Formula  Space group  Method  Result
RbTlMo2O8  P-3m1  r2SCAN meta-GGA  mean Bader charge (Rb) 0.91 e; mean Bader charge (Tl) 1.87 e; mean Bader charge (Mo) 2.73 e; mean Bader charge (O) -1.03 e
Ti3CNS  P-3m1  r2SCAN meta-GGA  mean Bader charge (Ti) 1.70 e; mean Bader charge (C) -1.93 e; mean Bader charge (N) -1.87 e; mean Bader charge (S) -1.31 e